[r2SCAN+rVV10] Bi2Na5Nd3O10 in P-1 (remark: 4f moments left out): net magnetization = 0.00 μB per atom
[r²SCAN] CoSi2Y4 in P21: net magnetization = 0.00 μB per atom
[r²SCAN] Co2Mo2Si2Zr3 in P21 (remark: the magnetic order is undecided): net magnetization = 0.00 μB per atom
[SCAN] ordered Ba0.5Sr1.5Si in Pmn21: net magnetization = 0.00 μB per atom
[r2SCAN+rVV10] GeTe6Y2Zr in Cm: net magnetization = 0.00 μB per atom
[r²SCAN] Mg2Ti3 in P-3m1: net magnetization = 0.00 μB per atom
[r²SCAN] Nb3In6Si in Cm: net magnetization = 0.00 μB per atom
[r²SCAN] Ba3Se5Si in I4/mcm: net magnetization = 0.00 μB per atom
[r2SCAN+rVV10] Al2CuO6Sb in P3: net magnetization = 0.00 μB per atom
[r²SCAN] MnN2Nd in I-42d (remark: 4f moments left out): net magnetization = 0.00 μB per atom
[GGA-PBEsol] Sc3Co3Ge2As in P-62m: net magnetization = 0.00 μB per atom
[r²SCAN] B7Fe in Imm2: net magnetization = 0.00 μB per atom